First-principles data

optB88-vdW//r2SCAN+rVV10 run on pristine Cu(111), inhibitor layer of phenylphosphonic acid (bound by PhPO3H2 → PC6H6O3* + ½ H2), supercell area of 1.48 nm² (remark: r2SCAN+rVV10 missed its lab check on layers' densities and losses) finished: mean reaction energy of the molecules added between 0 and 0.7 per nm² = -1.37 eV, mean reaction energy of the molecules added between 0.7 and 1.3 per nm² = -1.61 eV, mean reaction energy of the molecules added between 1.3 and 2 per nm² = -1.88 eV, mean reaction energy of the molecules added between 2 and 2.7 per nm² = -1.81 eV, mean reaction energy of the molecules added between 2.7 and 3.4 per nm² = -1.87 eV, mean reaction energy of the molecules added between 3.4 and 4 per nm² = -1.81 eV